| Crystal | Space group | Functional | Shear modulus [GPa] | Young's modulus [GPa] | Poisson ratio | Density [g/cm³] | Hydrostatic bulk modulus [GPa] | Universal anisotropy index |
|---|---|---|---|---|---|---|---|---|
| HfNb$_{3}$Mo$_{2}$ intermetallic | P4/mmm | r2SCAN | 47.3 | 130 | 0.38 | 10.1 | 179 | 1.8 |